First-principles data

According to ωB97M-V//ωB97X-D3(BJ), the gas-phase dissociation AsMe2(OiPr)⁻ → AsMe(OiPr) + CH3⁻ (remark: not checked against measurements; the ion is at best metastable) has a 0 K dissociation energy of 1.98 eV.
At the ωB97M-V//ωB97X-D3(BJ) level, the gas-phase dissociation SeH(NHtBu)⁺ → Se(NHtBu)⁺ + H (remark: not checked against measurements; the ion is at best metastable) shows a 0 K dissociation energy of 2.77 eV.
According to ωB97M-V//ωB97X-D3(BJ), the gas-phase dissociation YCl2(OSiMe3)⁺ → YCl2⁺ + OSiMe3 (remark: not checked against measurements) has a 0 K dissociation energy of 3.22 eV.
According to ωB97M-V//ωB97X-D3(BJ), the gas-phase dissociation NbF4(NEtMe)⁺ → NbF3(NEtMe)⁺ + F (remark: not checked against measurements; the ion is at best metastable) has a 0 K dissociation energy of 3.37 eV.
According to ωB97M-V//ωB97X-D3(BJ), the Mn(CF3)(CO)4⁺ + CO dissociation channel of isolated Mn(CF3)(CO)5⁺ (remark: not checked against measurements; far from the other functionals; the double hybrid and the other functionals disagree; a ground state's spin is unsure) has a 0 K dissociation energy of 1.13 eV.
At the ωB97M-V//ωB97X-D3(BJ) level, the gas-phase dissociation RhCp(vtms)(CO)⁻ → Rh(vtms)(CO)⁻ + Cp (vtms: vinyltrimethylsilane) (remark: not checked against measurements) shows a 0 K dissociation energy of 2.15 eV.
At the ωB97M-V//ωB97X-D3(BJ) level, the gas-phase reaction LaCl2(NiPr2)⁻ → LaCl(NiPr2)⁻ + Cl (remark: not checked against measurements) shows a 0 K dissociation energy of 5.46 eV.
According to ωB97M-V//ωB97X-D3(BJ), the Cr(CO)4⁺ + PH3 dissociation channel of isolated Cr(CO)4(PH3)⁺ (remark: not checked against measurements; far from the other functionals; the double hybrid and the other functionals disagree; a ground state's spin is unsure) has a 0 K dissociation energy of 0.80 eV.
At the ωB97M-V//ωB97X-D3(BJ) level, the gas-phase dissociation Ge(MeCp)2⁺ (rearranged) → Ge(MeCp)⁺ + MeCp (remark: not checked against measurements) shows a 0 K dissociation energy of 0.66 eV.
At the ωB97M-V//ωB97X-D3(BJ) level, the gas-phase dissociation YEt2(NH2)⁺ (rearranged) → YEt(NH2) + C2H5⁺ (remark: not checked against measurements) shows a 0 K dissociation energy of 3.77 eV.
According to ωB97M-V//ωB97X-D3(BJ), the gas-phase dissociation Co(CO)2(NO)(NMe3)⁺ → Co(CO)(NO)(NMe3) + CO⁺ (remark: not checked against measurements; spin-contaminated) has a 0 K dissociation energy of 8.75 eV.
At the ωB97M-V//ωB97X-D3(BJ) level, the gas-phase dissociation MgCp(NEt2)⁺ → MgCp + NEt2⁺ (rearranged) (remark: not checked against measurements) shows a 0 K dissociation energy of 1.44 eV.
According to ωB97M-V//ωB97X-D3(BJ), the gas-phase dissociation Fe(CO)3(NCMe)⁻ (rearranged) → Fe(CO)3⁻ + MeCN (NCMe: acetonitrile) (remark: not checked against measurements; the ion may have a lower form; a ground state's spin is unsure) has a 0 K dissociation energy of 1.26 eV.
At the ωB97M-V//ωB97X-D3(BJ) level, the gas-phase dissociation Cr(CO)5(NCMe)⁺ → Cr(CO)4(NCMe)⁺ + CO (NCMe: acetonitrile) (remark: not checked against measurements; far from the other functionals; the double hybrid and the other functionals disagree; a ground state's spin is unsure) shows a 0 K dissociation energy of 1.05 eV.
According to ωB97M-V//ωB97X-D3(BJ), the gas-phase dissociation Co(C2Me2)(CO)2(NO)⁻ → Co(CO)2(NO)⁻ + MeC≡CMe (C2Me2: 2-butyne) (remark: not checked against measurements; spin-contaminated) has a 0 K dissociation energy of 0.16 eV.
According to ωB97M-V//ωB97X-D3(BJ), the gas-phase dissociation Nb(CF3)Cl4⁻ → Nb(CF3)Cl3⁻ + Cl (remark: not checked against measurements) has a 0 K dissociation energy of 3.43 eV.
According to ωB97M-V//ωB97X-D3(BJ), the gas-phase dissociation Cu(hfac)2⁻ → Cu(hfac)⁻ + hfac (hfac: hexafluoroacetylacetonato) (remark: not checked against measurements) has a 0 K dissociation energy of 4.61 eV.
At the ωB97M-V//ωB97X-D3(BJ) level, the Mn(CF3)(CO)4⁻ + CO dissociation channel of gas-phase Mn(CF3)(CO)5⁻ (a loose complex of fragments) (remark: not checked against measurements) shows a 0 K dissociation energy of 0.09 eV.
At the ωB97M-V//ωB97X-D3(BJ) level, the gas-phase dissociation VH(NHMe)3⁺ → V(NHMe)3 + H⁺ (remark: not checked against measurements; unsure, as CCSD(T) disagrees) shows a 0 K dissociation energy of 9.29 eV.
At the ωB97M-V//ωB97X-D3(BJ) level, the gas-phase dissociation CrCp(NH2)⁺ → Cr(NH2) + Cp⁺ (remark: not checked against measurements; unsure, as CCSD(T) disagrees) shows a 0 K dissociation energy of 5.22 eV.
According to ωB97M-V//ωB97X-D3(BJ), the gas-phase dissociation MgCp(vinyl)⁻ → MgCp⁻ + C2H3 (remark: not checked against measurements; the ion is at best metastable) has a 0 K dissociation energy of 2.00 eV.
At the ωB97M-V//ωB97X-D3(BJ) level, the gas-phase dissociation SbCl3(thf)⁺ → SbCl3 + THF⁺ (thf: tetrahydrofuran) (remark: not checked against measurements) shows a 0 K dissociation energy of 0.61 eV.
At the ωB97M-V//ωB97X-D3(BJ) level, the gas-phase dissociation SbMe2(NHtBu)⁻ → SbMe(NHtBu) + CH3⁻ (remark: not checked against measurements; the ion is at best metastable) shows a 0 K dissociation energy of 1.70 eV.
According to ωB97M-V//ωB97X-D3(BJ), the gas-phase dissociation Zr(SiH3)(NMe2)3⁻ → Zr(SiH3)(NMe2)2 + NMe2⁻ (remark: not checked against measurements) has a 0 K dissociation energy of 3.76 eV.
According to ωB97M-V//ωB97X-D3(BJ), the gas-phase dissociation AsH2(hmds)⁺ → AsH(hmds) + H⁺ (hmds: bis(trimethylsilyl)amido) (remark: not checked against measurements) has a 0 K dissociation energy of 8.49 eV.
According to ωB97M-V//ωB97X-D3(BJ), the gas-phase dissociation Se(NEt2)(OH)⁺ → Se(OH)⁺ + NEt2 (remark: not checked against measurements; the ion is at best metastable) has a 0 K dissociation energy of 3.74 eV.
According to ωB97M-V//ωB97X-D3(BJ), the gas-phase dissociation As(NEt2)2(OH)⁺ → As(NEt2)2 + OH⁺ (remark: not checked against measurements) has a 0 K dissociation energy of 9.40 eV.
According to ωB97M-V//ωB97X-D3(BJ), the gas-phase dissociation TeMe(OSiMe3)⁺ → TeMe⁺ + OSiMe3 (remark: not checked against measurements) has a 0 K dissociation energy of 3.58 eV.
At the ωB97M-V//ωB97X-D3(BJ) level, the gas-phase dissociation IrCp(vtms)(CO)⁻ → Ir(vtms)(CO) + Cp⁻ (vtms: vinyltrimethylsilane) (remark: not checked against measurements; the ion is at best metastable; a dipole-bound anion wouldn't show in this basis) shows a 0 K dissociation energy of 2.14 eV.
According to ωB97M-V//ωB97X-D3(BJ), the gas-phase dissociation dmae⁺ (rearranged) → CH2NMe2⁺ + HCHO (parent molecule: 2-dimethylaminoethoxyl radical) (remark: not checked against measurements) has a 0 K dissociation energy of 1.01 eV.
According to ωB97M-V//ωB97X-D3(BJ), the gas-phase dissociation SbH2(NEt2)⁻ → SbH2 + NEt2⁻ (remark: not checked against measurements; the ion is at best metastable) has a 0 K dissociation energy of 1.06 eV.
According to ωB97M-V//ωB97X-D3(BJ), the gas-phase dissociation CrCp(CO)(NO)⁻ → Cr(CO)(NO) + Cp⁻ (remark: not checked against measurements; spin-contaminated) has a 0 K dissociation energy of 2.84 eV.